r²SCAN gives Ba4O3 (P-43m, no. 215) an E_f of -2.32 eV atom⁻¹.
r²SCAN predicts that BaSr5TiO8 (P1) (close pair) has a pair association energy (negative favors association) of -0.117 eV.
r²SCAN predicts that PdTa5(010) (Cmmm, no. 65) (13.5 Å film) has a nearest-neighbor distance averaged over all atoms of 2.751 Å, an extent of the slab's atomic coordinates along the surface normal of 11.24 Å and a shortest nearest-neighbor distance of 2.721 Å.
OFR2 predicts that TiCuNi4 (R3m) has an E_f of -0.19 eV atom⁻¹.